Relaxed structures from a DFT study of the reaction Mg-O + H2 → Mg-H + H-O of one molecule with one Mg-O bond in amorphous MgSiO3

They can include metastable forms, forms that only their symmetry keeps from distorting, and reference structures, such as a clean host or a free molecule. Many lattices were held, and may come from another functional. Learned potentials proposed many of the starting structures, and made any amorphous part.

A cell of the film with the gas or its products, at a minimum along the reaction's path (2 H, 22 Mg, 66 O and 22 Si atoms), relaxed in r2SCAN+rVV10:
112
Lattice="11.1061 0.2487 0.2754 0.2443 10.8023 -0.1162 0.2695 -0.1148 10.902" pbc="T T T"
Si 5.053 7.414 0.221
O 10.138 9.737 0.206
O 7.675 10.564 0.164
O 5.703 8.867 0.375
O 4.857 3 0.467
O 5.913 6.129 0.613
O 10.193 6.643 0.594
O 4.635 0.417 0.742
Si 3.807 1.789 0.713
Mg 8.541 8.406 0.662
O 9.268 1.569 0.828
O 1.495 6.734 0.974
O 9.329 4.158 1.053
Mg 3.801 9.598 1.244
Mg 7.647 2.86 1.29
O 3.834 7.563 1.327
Si 9.524 5.63 1.674
O 3.412 4.99 1.776
Mg 6.498 10.536 1.767
Si 2.786 6.41 1.918
O 8.129 6.44 1.852
Mg 10.286 2.534 2.141
Si 6.612 5.866 2.055
O 3.196 2.209 2.167
O 6.558 4.31 2.357
O 2.598 10.564 2.377
O 6.714 1.549 2.459
Mg 4.604 3.761 2.541
O 7.661 9.046 2.572
Si 2.165 1.242 3.107
O 0.65 1.848 3.104
O 10.24 5.535 3.109
O 5.168 9.517 3.083
O 6.018 6.875 3.213
O 2.43 6.773 3.446
Si 6.39 8.498 3.458
O 8.943 2.434 3.623
Si 7.46 1.832 3.845
O 10.063 7.947 4.259
Mg 3.531 9.992 4.264
Mg 1.016 7.719 4.377
O 4.488 4.286 4.473
Si 9.823 6.364 4.489
O 2.901 1.184 4.556
Mg 8.857 9.463 4.613
O 7.535 0.447 4.733
O 6.528 2.713 4.82
O 1.675 9.523 4.806
Mg 3.042 5.53 4.944
Mg 10.395 1.968 5.016
O 6.913 8.442 4.993
O 8.49 5.784 5.142
O 10.346 10.774 5.091
O 11.15 6.091 5.431
O 1.88 3.958 5.503
Si 5.473 3.667 5.567
Mg 6.723 6.516 5.604
Si 0.575 10.253 5.723
O 4.288 9.006 5.791
Si 0.427 4.47 5.941
O 2.066 7.1 5.998
Mg 2.396 2.151 6.145
O 10.335 3.676 6.066
Si 7.566 0.674 6.396
O 0.637 1.018 6.352
O 6.394 4.678 6.419
O 4.497 6.504 6.403
Si 3.473 7.788 6.457
O 4.564 2.747 6.634
Mg 8.409 4.126 6.569
O 8.225 9.979 6.712
O 5.926 0.542 6.789
O 8.343 1.991 6.843
Mg 6.196 9.128 6.78
O 11.381 9.555 7.296
O 0.614 5.013 7.515
O 6.998 7.188 7.532
Mg 0.598 7.276 7.466
Si 4.917 1.49 7.628
O 9.685 7.548 7.772
O 3.403 0.907 7.876
Mg 5.521 5.853 8.014
O 3.024 8.261 7.955
Mg 9.571 9.482 7.994
O 1.949 2.837 8.328
O 8.54 5.177 8.321
Mg 10.607 1.478 8.354
Si 8.383 6.81 8.414
O 5.254 9.555 8.574
Si 0.791 3.937 8.742
H 7.64 9.556 8.76
Si 2.307 1.365 9.038
O 5.622 1.728 9.079
O 5.285 4.352 9.106
Si 4.023 8.675 9.142
O 9.347 0.313 9.239
O 1.044 0.421 9.171
O 10.589 3.277 9.189
H 7.706 8.931 9.205
O 0.927 7.44 9.437
O 4.695 7.184 9.606
Si 5.897 3.185 9.928
Mg 9.004 4.116 9.88
O 8.211 7.351 9.931
Mg 1.137 9.391 9.925
O 1.175 4.818 10.033
Mg 6.28 10.351 10.026
O 3.145 9.321 10.326
O 7.441 3.155 10.352
O 2.943 1.675 10.477
Si 0.875 6.336 10.583
Si 9.233 0.127 10.863

A cell of the film with the gas or its products, at a minimum along the reaction's path (2 H, 22 Mg, 66 O and 22 Si atoms), relaxed in r2SCAN+rVV10:
112
Lattice="11.1061 0.2487 0.2754 0.2443 10.8023 -0.1162 0.2695 -0.1148 10.902" pbc="T T T"
Si 4.972 7.337 0.269
O 7.887 10.293 0.257
O 10.376 9.749 0.371
O 4.862 3.004 0.498
O 10.117 6.67 0.533
O 5.744 8.73 0.451
Si 3.856 1.735 0.709
O 5.852 6.067 0.658
Mg 8.73 8.428 0.74
O 4.674 0.385 0.797
O 9.254 1.553 0.854
O 9.318 4.146 1.027
O 1.408 6.731 0.968
Mg 3.833 9.618 1.229
Mg 7.592 2.813 1.277
O 3.753 7.557 1.341
Si 9.491 5.621 1.634
O 3.331 4.984 1.731
Mg 6.508 10.492 1.666
O 8.095 6.442 1.769
Si 2.701 6.396 1.911
O 3.181 2.19 2.143
Si 6.602 5.842 2.078
Mg 10.265 2.523 2.175
O 6.564 4.286 2.377
O 2.588 10.533 2.372
O 6.779 1.458 2.476
Mg 4.55 3.771 2.487
O 7.716 9.043 2.633
Si 2.161 1.223 3.081
O 0.64 1.822 3.109
O 10.195 5.542 3.072
O 5.18 9.489 3.07
O 6.062 6.863 3.254
O 2.372 6.74 3.444
Si 6.412 8.508 3.468
O 8.95 2.393 3.676
Si 7.468 1.776 3.882
O 10.06 7.933 4.237
Mg 3.518 9.982 4.23
O 4.506 4.341 4.413
Mg 0.995 7.715 4.378
O 2.892 1.164 4.534
Si 9.814 6.354 4.478
Mg 8.852 9.456 4.542
O 7.55 0.429 4.838
O 6.507 2.69 4.801
O 1.661 9.51 4.815
Mg 3.026 5.524 4.937
Mg 10.396 1.936 5.042
O 6.932 8.462 5.006
O 8.484 5.774 5.143
O 10.314 10.729 5.151
O 11.162 6.062 5.382
Si 5.455 3.673 5.512
O 1.87 3.937 5.481
Mg 6.691 6.509 5.543
O 4.29 9.015 5.76
Si 0.568 10.227 5.751
Si 0.42 4.452 5.919
O 2.074 7.106 6.003
Mg 2.378 2.125 6.113
O 10.313 3.671 6.069
O 0.622 1.003 6.352
O 6.38 4.655 6.412
O 4.501 6.511 6.365
Si 3.486 7.802 6.444
Si 7.548 0.673 6.504
O 4.47 2.785 6.533
Mg 8.398 4.131 6.603
Mg 6.173 9.173 6.727
O 5.888 0.613 6.799
O 8.338 1.992 6.937
O 8.136 9.995 6.942
O 11.403 9.545 7.34
Mg 0.621 7.25 7.428
O 0.613 4.996 7.494
O 6.987 7.194 7.461
O 9.731 7.48 7.547
Si 4.852 1.576 7.575
O 3.381 0.895 7.828
O 3.091 8.3 7.948
Mg 5.524 5.876 7.97
Mg 9.594 9.381 8.061
O 1.958 2.844 8.35
Si 8.403 6.919 8.285
Mg 10.623 1.414 8.379
O 8.512 5.293 8.459
O 5.424 9.442 8.585
Si 0.771 3.918 8.723
Si 2.338 1.364 9.039
O 5.431 2.026 8.981
O 10.568 3.25 9.139
Si 4.105 8.691 9.138
O 1.074 0.422 9.174
H 7.481 0.435 9.191
H 6.746 0.575 9.247
O 9.466 0.183 9.336
O 5.306 4.583 9.268
O 0.91 7.438 9.398
O 4.686 7.178 9.631
O 8.312 7.927 9.613
Mg 6.946 9.393 9.818
Mg 8.995 4.06 9.881
Mg 1.236 9.391 9.905
Si 5.848 3.299 9.951
O 1.097 4.814 10.023
O 7.406 3.151 10.338
O 3.215 9.346 10.302
O 2.99 1.645 10.468
Si 0.828 6.342 10.549
Si 9.626 10.844 10.85

A cell of the film with the gas or its products, at a minimum along the reaction's path (2 H, 22 Mg, 66 O and 22 Si atoms), relaxed in r2SCAN+rVV10:
112
Lattice="11.1061 0.2487 0.2754 0.2443 10.8023 -0.1162 0.2695 -0.1148 10.902" pbc="T T T"
Si 4.965 7.336 0.217
O 5.801 8.703 0.29
O 10.233 9.806 0.344
O 7.771 10.448 0.262
O 4.919 2.965 0.452
O 5.851 6.064 0.605
O 10.167 6.748 0.626
O 4.727 0.341 0.695
Si 3.903 1.722 0.681
O 9.241 1.624 0.847
Mg 8.676 8.511 0.857
O 9.33 4.221 0.992
O 1.483 6.72 0.968
Mg 7.637 2.918 1.259
Mg 3.826 9.597 1.256
O 3.811 7.564 1.356
Si 9.486 5.678 1.653
O 3.404 4.983 1.754
O 8.09 6.494 1.812
Mg 6.534 10.579 1.802
Si 2.757 6.391 1.927
Si 6.586 5.891 2.048
O 3.279 2.162 2.129
Mg 10.302 2.604 2.108
O 6.708 1.617 2.426
O 6.573 4.339 2.365
O 2.596 10.565 2.354
Mg 4.609 3.755 2.513
O 7.684 9.082 2.675
O 0.691 1.91 3.032
O 5.168 9.533 3.045
Si 2.187 1.257 3.06
O 10.168 5.546 3.102
O 6.006 6.906 3.203
O 2.397 6.744 3.451
Si 6.371 8.524 3.509
O 8.959 2.511 3.578
Si 7.477 1.912 3.799
O 10.045 7.965 4.231
Mg 3.502 10.008 4.259
Mg 0.995 7.718 4.377
O 2.895 1.2 4.521
O 4.484 4.312 4.454
Si 9.79 6.387 4.489
Mg 8.887 9.534 4.545
O 7.52 0.518 4.658
O 6.578 2.807 4.788
O 1.645 9.521 4.796
O 10.38 10.86 4.942
Mg 10.431 2.031 4.954
Mg 3.035 5.547 4.967
O 6.828 8.446 5.055
O 8.457 5.832 5.169
O 11.126 6.113 5.417
Si 5.474 3.691 5.543
O 1.87 3.974 5.497
Mg 6.658 6.535 5.608
Si 0.531 10.292 5.661
O 4.231 9.038 5.774
Si 0.417 4.495 5.933
O 10.32 3.711 6.025
O 2.032 7.123 6.002
Mg 2.407 2.157 6.117
Si 7.588 0.695 6.322
O 0.639 1.046 6.31
O 6.36 4.703 6.434
O 4.457 6.531 6.403
Mg 8.393 4.117 6.535
Si 3.44 7.831 6.45
O 8.346 10.01 6.521
O 4.587 2.724 6.575
O 5.971 0.511 6.784
O 8.325 2.019 6.81
Mg 6.391 9.15 6.976
O 11.246 9.642 7.247
O 0.611 5.011 7.509
Mg 0.604 7.414 7.478
Si 4.946 1.478 7.585
O 6.985 7.146 7.582
O 3.422 0.92 7.825
O 9.69 7.584 7.852
Mg 5.442 5.842 7.996
O 2.953 8.276 7.957
Mg 9.4 9.539 8.051
Mg 10.679 1.398 8.345
O 8.595 5.173 8.324
O 2.006 2.867 8.363
Si 8.399 6.785 8.36
O 5.178 9.536 8.593
Si 0.801 3.933 8.727
H 7.621 9.45 8.72
Si 2.366 1.37 9.022
O 5.636 1.771 9.02
O 10.634 3.22 9.143
O 5.271 4.381 9.132
O 1.111 0.413 9.161
Si 3.96 8.662 9.151
O 9.409 0.331 9.318
O 0.899 7.494 9.457
O 4.599 7.139 9.604
Mg 9.055 4.033 9.834
Si 5.91 3.188 9.894
Mg 6.469 10.167 9.94
O 1.081 4.844 10.03
O 8.205 7.282 9.982
Mg 1.159 9.435 10.003
H 7.352 7.755 10.077
O 7.457 3.169 10.309
O 3.128 9.282 10.379
O 3.028 1.62 10.457
Si 0.843 6.371 10.581
Si 9.28 0.141 10.927

A cell of the film after the reaction (2 H, 22 Mg, 66 O and 22 Si atoms), relaxed in r2SCAN+rVV10:
112
Lattice="11.1061 0.2487 0.2754 0.2443 10.8023 -0.1162 0.2695 -0.1148 10.902" pbc="T T T"
Si 4.968 7.407 0.247
O 10.224 9.803 0.307
O 7.777 10.459 0.27
O 4.909 2.993 0.447
O 5.749 8.788 0.402
O 5.917 6.151 0.596
O 10.188 6.757 0.642
O 4.72 0.377 0.689
Si 3.893 1.749 0.671
O 9.244 1.634 0.837
Mg 8.608 8.535 0.816
O 9.331 4.235 0.99
O 1.501 6.707 0.961
Mg 7.639 2.929 1.258
Mg 3.831 9.629 1.258
O 3.806 7.582 1.382
O 3.461 5.011 1.739
Si 9.503 5.688 1.658
O 8.103 6.505 1.833
Mg 6.507 10.588 1.791
Si 2.766 6.393 1.932
O 3.264 2.186 2.121
Mg 10.298 2.62 2.1
Si 6.594 5.916 2.077
O 2.587 10.583 2.349
O 6.697 1.63 2.422
O 6.563 4.361 2.355
Mg 4.614 3.752 2.514
O 7.668 9.096 2.678
O 0.681 1.923 3.026
Si 2.179 1.275 3.052
O 10.18 5.544 3.109
O 5.156 9.566 3.077
O 5.996 6.927 3.216
O 2.377 6.719 3.455
Si 6.357 8.553 3.524
O 8.952 2.512 3.569
Si 7.47 1.913 3.796
O 10.034 7.967 4.23
Mg 3.488 10.027 4.259
O 4.472 4.313 4.446
Mg 0.987 7.715 4.379
O 2.883 1.218 4.515
Si 9.779 6.39 4.486
Mg 8.878 9.537 4.537
O 7.51 0.522 4.659
O 6.58 2.821 4.785
O 1.633 9.521 4.784
Mg 10.428 2.029 4.944
O 10.368 10.86 4.938
Mg 3.031 5.552 4.976
O 8.437 5.83 5.143
O 6.827 8.456 5.065
O 11.102 6.128 5.439
Si 5.46 3.693 5.536
O 1.86 3.985 5.495
Mg 6.646 6.539 5.602
Si 0.52 10.287 5.655
O 4.213 9.051 5.767
Si 0.405 4.499 5.931
O 10.316 3.71 6.006
O 2.021 7.132 6.012
Mg 2.397 2.166 6.114
Si 7.586 0.7 6.323
O 0.632 1.039 6.305
O 6.338 4.708 6.428
O 4.448 6.542 6.39
Si 3.431 7.845 6.448
Mg 8.376 4.103 6.495
O 8.341 10.016 6.531
O 4.571 2.722 6.56
O 5.975 0.522 6.795
O 8.331 2.022 6.8
Mg 6.419 9.144 6.992
O 11.234 9.626 7.235
O 0.599 5.012 7.508
Mg 0.582 7.397 7.482
Si 4.943 1.489 7.584
O 6.983 7.133 7.57
O 3.426 0.916 7.831
O 9.671 7.583 7.935
Mg 5.426 5.865 7.982
O 2.973 8.289 7.962
Mg 9.401 9.539 8.058
Mg 10.674 1.403 8.334
O 2.008 2.868 8.342
O 8.582 5.128 8.257
Si 8.38 6.74 8.362
O 5.203 9.554 8.595
Si 0.806 3.933 8.723
H 7.672 9.36 8.755
Si 2.362 1.373 9.017
O 5.628 1.836 9.002
O 10.644 3.216 9.143
O 1.107 0.416 9.15
O 5.282 4.451 9.168
Si 3.975 8.692 9.153
O 9.39 0.352 9.304
O 0.918 7.489 9.454
O 4.63 7.187 9.628
Mg 9.061 4.029 9.803
Si 5.904 3.227 9.897
O 1.086 4.842 10.026
O 8.203 7.063 10.022
Mg 1.164 9.433 9.993
Mg 6.512 10.077 9.955
O 7.451 3.214 10.318
O 3.134 9.311 10.374
O 3.012 1.648 10.453
H 7.491 6.544 10.451
Si 0.854 6.37 10.581
Si 9.282 0.154 10.914

A cell of the film after the gas was taken out (22 Mg, 66 O and 22 Si atoms), relaxed in r2SCAN+rVV10:
110
Lattice="11.1061 0.2487 0.2754 0.2443 10.8023 -0.1162 0.2695 -0.1148 10.902" pbc="T T T"
Si 5.002 7.39 0.203
O 10.173 9.775 0.162
O 7.692 10.54 0.156
O 5.7 8.818 0.358
O 4.873 2.989 0.484
O 10.146 6.617 0.485
O 5.888 6.117 0.582
Mg 8.487 8.525 0.565
O 4.657 0.392 0.719
Si 3.83 1.766 0.709
O 9.251 1.576 0.875
O 1.438 6.723 0.972
O 9.325 4.15 1.065
Mg 3.793 9.592 1.231
Mg 7.636 2.853 1.318
O 3.789 7.55 1.303
Si 9.502 5.647 1.625
O 8.095 6.447 1.733
O 3.373 4.981 1.781
Mg 6.498 10.543 1.765
Si 2.739 6.402 1.91
Si 6.599 5.866 2.027
O 3.216 2.163 2.172
Mg 10.285 2.529 2.183
O 6.547 4.315 2.349
O 2.603 10.519 2.418
O 6.758 1.511 2.51
Mg 4.587 3.759 2.534
O 7.648 9.028 2.486
Si 2.179 1.212 3.125
O 0.663 1.816 3.127
O 10.21 5.601 3.059
O 5.179 9.509 3.078
O 6.044 6.87 3.212
O 2.416 6.782 3.44
Si 6.425 8.507 3.427
O 8.973 2.39 3.687
Si 7.492 1.779 3.908
O 10.073 7.956 4.292
Mg 3.527 9.964 4.281
Mg 1.01 7.733 4.376
O 4.5 4.273 4.467
Si 9.826 6.369 4.482
O 2.913 1.159 4.574
O 7.58 0.418 4.838
O 6.536 2.683 4.84
Mg 8.883 9.415 4.84
Mg 3.031 5.505 4.937
O 1.67 9.51 4.934
O 6.969 8.456 4.961
Mg 10.425 1.921 5.062
O 8.495 5.769 5.128
O 10.338 10.739 5.256
O 11.179 6.032 5.356
O 1.881 3.921 5.496
Mg 6.704 6.498 5.523
Si 5.479 3.648 5.566
O 4.322 8.945 5.76
Si 0.429 4.445 5.923
Si 0.578 10.231 5.876
O 2.05 7.084 5.994
O 10.326 3.654 6.095
Mg 2.406 2.132 6.161
O 0.655 1.019 6.414
O 6.405 4.668 6.411
O 4.459 6.448 6.388
Si 3.471 7.758 6.44
Si 7.564 0.668 6.507
O 4.553 2.758 6.644
Mg 8.411 4.144 6.608
O 5.901 0.554 6.794
Mg 6.208 9.112 6.765
O 8.32 2.005 6.937
O 8.17 9.975 6.905
O 6.959 7.2 7.437
Mg 0.582 7.262 7.425
O 9.7 7.506 7.447
O 0.616 5.017 7.488
O 11.374 9.586 7.493
Si 4.908 1.502 7.641
O 3.399 0.906 7.895
O 3.043 8.287 7.923
Mg 5.534 5.829 7.978
Mg 9.495 9.375 8.237
O 1.96 2.857 8.331
Si 8.4 6.946 8.251
Mg 10.562 1.495 8.364
O 8.496 5.313 8.433
O 5.318 9.513 8.562
Si 0.793 3.95 8.723
Si 2.302 1.389 9.05
O 5.621 1.747 9.081
O 5.302 4.366 9.125
Si 4.046 8.675 9.115
O 1.021 0.478 9.199
O 10.576 3.31 9.167
O 9.293 0.366 9.259
O 0.914 7.43 9.394
O 4.673 7.166 9.58
O 8.39 7.942 9.557
Mg 1.135 9.401 9.794
Si 5.906 3.188 9.937
Mg 9.005 4.133 9.899
O 1.195 4.824 10.01
Mg 6.348 10.25 10.007
O 3.159 9.333 10.286
O 7.449 3.158 10.368
O 2.96 1.682 10.482
Si 0.857 6.335 10.548
Si 9.246 0.159 10.872

A cell of the film with the gas or its products, at a minimum along the reaction's path (2 H, 22 Mg, 66 O and 22 Si atoms), relaxed in r2SCAN+rVV10:
112
Lattice="10.9945 -0.0301 -0.0708 -0.03 10.5955 -0.1813 -0.0711 -0.1812 11.2351" pbc="T T T"
O 2.833 8.122 0.03
O 3.966 10.558 0.147
Mg 2.597 1.445 0.151
Si 1.147 4.497 0.268
O 4.248 3.815 0.383
Mg 6.862 1.419 0.559
Si 9.435 3.467 0.611
O 8.345 4.629 0.881
O 6.152 5.753 1.006
Si 3.439 9.305 1.005
O 10.889 3.987 1.148
O 10.343 9.526 1.073
O 8.984 2.021 1.295
O 2.088 5.423 1.303
O 8.317 7.256 1.298
Mg 4.23 5.837 1.44
O 6.912 10.305 1.407
Si 7.632 5.918 1.724
O 4.727 8.672 1.816
Si 4.432 3.089 1.862
O 3.169 2.085 1.976
Mg 8.567 9.013 1.998
O 5.896 2.404 2.076
O 2.367 9.872 2.095
Si 5.92 9.62 2.463
Mg 0.5 10.168 2.619
O 4.272 4.376 2.807
O 0.504 7.043 2.843
Si 9.47 1.54 2.884
Si 1.742 5.978 2.854
O 0.09 1.536 2.95
O 8.977 0.071 3.34
Mg 3.404 0.642 3.265
O 7.613 5.465 3.318
O 3.119 6.781 3.275
O 6.839 8.783 3.471
O 5.268 0.173 3.649
O 8.659 2.631 3.742
Mg 6.793 1.653 3.808
O 1.445 4.747 3.803
Mg 5.834 4.746 3.753
Mg 1.157 2.859 3.858
O 9.146 7.899 3.904
Si 10.71 7.592 4.093
O 0.376 9.177 4.383
Mg 7.252 7.147 4.512
O 2.466 1.626 4.622
O 5.397 6.405 4.562
Si 3.902 6.972 4.797
O 6.296 3.278 4.944
Mg 8.413 9.636 4.878
Mg 8.426 4.059 5.019
O 3.998 8.498 5.297
O -0.023 6.633 5.415
Mg 5.484 9.879 5.353
O 7.353 0.681 5.607
O 0.343 3.338 5.68
Mg 1.262 5.151 5.779
O 3.079 6.068 5.884
O 10.827 0.738 6.01
O 7.012 8.563 5.995
Si 0.16 9.748 5.999
Si 3.139 1.659 6.073
O 8.033 5.86 6.242
O 4.08 0.43 6.33
O 3.945 3.097 6.269
O 9.758 9.012 6.33
Si 5.551 3.244 6.387
O 8.546 2.984 6.705
Si 0.371 2.147 6.758
Mg 9.695 7.083 6.775
O 1.425 9.42 6.836
Si 7.68 1.619 6.91
O 5.685 4.748 6.98
Mg 3.311 9.339 7.023
O 1.972 1.842 7.216
O 6.184 2.153 7.38
Si 6.981 5.624 7.489
Si 6.556 8.487 7.544
Mg 3.72 5.301 7.571
O 5.331 9.479 7.769
O 1.79 4.656 7.879
O 6.135 6.949 7.902
O 10.452 5.772 8.019
O 8.344 0.776 8.123
O 10.836 2.508 8.158
Mg 9.37 3.928 8.382
O 7.838 8.805 8.52
Mg 2.383 2.99 8.845
O 7.687 4.985 8.78
Si 0.91 5.703 8.782
O 1.999 6.933 8.852
O 3.036 9.325 9.024
O 4.156 4.162 9.109
Si 8.005 10.302 9.139
Mg 4.703 10.397 9.506
Mg 10.551 1.559 9.795
O 3.835 1.707 9.765
Si 2.087 8.293 9.77
O 9.447 10.362 9.949
Si 4.697 3.05 10.146
O 0.509 8.635 10.055
O 6.747 0.131 10.156
H 5.448 7.84 10.201
O 9.379 3.048 10.261
O 0.603 5.32 10.333
O 6.264 2.836 10.433
Mg 6.981 4.632 10.576
O 1.652 3.029 10.727
H 5.895 8.161 10.707
Si 10.74 9.757 10.839
O 0.728 0.51 11.028

A cell of the film after the reaction (2 H, 22 Mg, 66 O and 22 Si atoms), relaxed in r2SCAN+rVV10:
112
Lattice="10.9945 -0.0301 -0.0708 -0.03 10.5955 -0.1813 -0.0711 -0.1812 11.2351" pbc="T T T"
Mg 2.583 1.515 0.148
H 6.35 6.824 0.146
O 2.711 8.223 0.119
O 4.368 3.757 0.175
Si 1.152 4.557 0.294
O 3.983 0.019 0.398
Mg 6.832 1.36 0.56
Si 9.472 3.438 0.646
O 6.341 5.953 0.589
Mg 4.165 5.738 0.664
O 8.349 4.589 0.923
Si 3.422 9.352 1.065
O 10.38 9.62 1.136
O 10.911 3.973 1.165
O 8.431 7.31 1.209
O 9.008 1.999 1.3
O 2.108 5.473 1.317
O 6.954 10.326 1.448
Si 7.76 5.975 1.637
Si 4.502 3.204 1.732
O 4.752 8.703 1.796
O 3.202 2.267 1.968
O 5.905 2.434 2.036
Mg 8.611 9.044 2.047
O 2.4 9.959 2.172
O 4.452 4.657 2.423
Si 5.939 9.632 2.478
Mg 0.549 10.23 2.703
Si 9.474 1.553 2.911
Si 1.846 6.008 2.913
O 0.524 6.992 2.862
O 0.089 1.585 2.978
Mg 3.473 0.774 3.201
O 7.468 5.585 3.178
O 8.995 0.094 3.399
O 6.88 8.766 3.436
O 3.06 6.893 3.519
O 5.297 0.195 3.663
O 8.644 2.671 3.719
Mg 6.778 1.709 3.808
O 1.606 4.741 3.846
Mg 5.729 4.875 3.756
Mg 1.169 2.892 3.881
O 9.184 7.879 3.914
Si 10.759 7.581 4.107
O 0.402 9.177 4.41
Mg 7.235 7.171 4.521
O 2.413 1.554 4.594
O 5.39 6.454 4.706
O 6.307 3.378 4.911
Mg 8.418 9.654 4.904
Si 3.901 7.03 4.973
Mg 8.374 4.034 5.052
O 0.041 6.645 5.446
O 4.029 8.565 5.419
Mg 5.471 9.945 5.412
O 7.335 0.701 5.629
O 0.341 3.394 5.693
Mg 1.383 5.183 5.849
O 10.817 0.769 6.001
Si 3.132 1.673 6.023
O 3.938 3.107 6.026
O 7.015 8.604 5.991
Si 0.166 9.777 6.011
O 3.135 6.158 6.134
O 8.038 5.872 6.172
Si 5.497 3.324 6.346
O 9.763 9.04 6.338
O 4.077 0.477 6.382
Si 0.375 2.175 6.742
O 8.558 2.963 6.702
Mg 9.71 7.101 6.75
Si 7.636 1.643 6.932
O 1.416 9.502 6.888
O 5.674 4.804 6.957
Mg 3.3 9.401 7.08
O 1.978 1.903 7.175
O 6.144 2.221 7.332
Si 6.983 5.64 7.427
Si 6.568 8.506 7.542
O 5.352 9.498 7.805
O 6.188 6.969 7.911
O 1.769 4.709 8.001
Mg 3.714 5.604 8.007
O 10.407 5.797 8.035
O 8.269 0.83 8.199
O 10.838 2.524 8.152
Mg 9.431 3.975 8.261
O 7.87 8.813 8.501
O 7.743 4.963 8.668
Mg 2.368 2.996 8.821
O 4.207 3.877 8.836
Si 0.842 5.745 8.846
O 1.884 7.004 8.899
O 3.038 9.313 9.073
Si 7.96 10.286 9.171
Mg 4.676 10.339 9.557
Mg 10.393 1.547 9.72
O 3.812 1.581 9.744
Si 2.035 8.344 9.83
Si 4.76 2.889 9.961
O 9.383 10.394 10.009
H 4.184 6.189 10.125
O 0.468 8.748 10.076
O 6.693 0.009 10.21
O 6.32 2.659 10.31
O 9.288 3.105 10.273
Mg 7.296 4.296 10.385
O 0.501 5.374 10.398
O 1.729 3.142 10.736
Si 10.722 9.855 10.888
O 0.659 0.645 11.016

A cell of the film with the gas or its products, at a minimum along the reaction's path (2 H, 22 Mg, 66 O and 22 Si atoms), relaxed in r2SCAN+rVV10:
112
Lattice="10.9945 -0.0301 -0.0708 -0.03 10.5955 -0.1813 -0.0711 -0.1812 11.2351" pbc="T T T"
O 2.662 8.341 0.005
Mg 2.701 1.601 0.118
O 4.128 3.337 0.229
Si 1.112 4.481 0.203
O 4.042 0.085 0.31
Mg 6.849 1.397 0.523
Si 9.418 3.41 0.576
O 8.363 4.598 0.809
O 6.34 5.966 0.908
Si 3.421 9.426 0.953
O 10.898 3.876 1.102
O 10.404 9.563 1.051
O 8.672 7.212 1.229
O 8.948 2.001 1.307
O 2.011 5.335 1.273
O 6.93 10.274 1.323
Si 7.821 5.968 1.642
O 4.718 8.633 1.67
Si 4.451 3.14 1.806
Mg 4.758 6.487 1.967
Mg 8.63 8.985 1.952
O 5.852 2.339 2.07
O 2.471 9.982 2.146
O 3.092 2.252 2.151
Si 5.967 9.545 2.364
O 4.498 4.56 2.532
Mg 0.577 10.193 2.582
Si 1.777 5.935 2.788
O 0.538 7.005 2.825
O 0.093 1.532 2.934
Si 9.473 1.542 2.885
O 7.707 5.506 3.215
O 3.111 6.814 3.248
O 6.88 8.565 3.218
O 8.919 0.086 3.327
Mg 3.525 0.704 3.343
Mg 1.484 2.828 3.349
O 5.344 0.04 3.62
Mg 6.026 4.616 3.693
Mg 6.822 1.592 3.789
O 8.678 2.641 3.765
O 1.536 4.706 3.783
O 9.2 7.921 3.905
Si 10.762 7.589 4.062
O 5.406 6.396 4.276
O 0.419 9.184 4.339
Mg 7.345 7.093 4.444
O 2.454 1.706 4.611
O 5.988 3.057 4.831
Si 3.944 6.947 4.752
Mg 8.475 9.642 4.881
Mg 9.158 3.925 5.137
O 4.073 8.453 5.292
O 0.031 6.623 5.386
Mg 5.504 9.911 5.393
O 7.337 0.651 5.593
O 0.093 3.459 5.708
Mg 1.315 5.122 5.737
O 3.165 6.018 5.834
O 10.785 0.769 5.912
O 7.049 8.549 5.899
Si 0.186 9.791 5.942
Si 3.079 1.694 6.074
O 4.033 0.453 6.249
O 8.119 5.882 6.204
Si 5.496 3.195 6.344
O 9.813 9.025 6.312
O 3.869 3.119 6.436
Si 0.269 2.183 6.701
O 8.489 2.975 6.698
Mg 9.74 7.094 6.747
O 5.751 4.733 6.823
O 1.469 9.518 6.77
Si 7.641 1.605 6.891
Mg 3.335 9.337 6.968
O 1.864 1.889 7.15
O 6.149 2.135 7.362
Si 7.033 5.599 7.404
Mg 3.794 5.258 7.521
Si 6.608 8.474 7.466
O 5.377 9.483 7.65
O 6.173 6.934 7.806
O 1.829 4.696 7.853
O 10.451 5.753 7.975
O 8.323 0.754 8.072
O 10.755 2.49 8.113
Mg 9.334 3.89 8.408
O 7.86 8.81 8.475
Mg 2.458 3.015 8.733
O 7.671 4.966 8.733
Si 0.903 5.72 8.748
O 1.947 6.984 8.835
O 3.071 9.328 8.958
O 4.261 4.17 9.082
Si 8.027 10.313 9.114
Mg 4.723 10.405 9.403
O 3.893 1.659 9.459
Si 2.021 8.382 9.692
Mg 10.766 1.676 9.834
O 0.438 8.737 9.897
Si 4.772 2.941 9.998
O 9.48 -0.154 10.135
O 6.735 0.112 10.102
O 9.39 2.987 10.236
O 0.569 5.323 10.291
O 6.322 2.84 10.401
Mg 6.945 4.693 10.542
O 1.571 3.014 10.58
Si 10.751 9.816 10.806
H 4.133 5.762 10.999
O 0.82 0.517 11.056
H 3.718 6.382 11.071
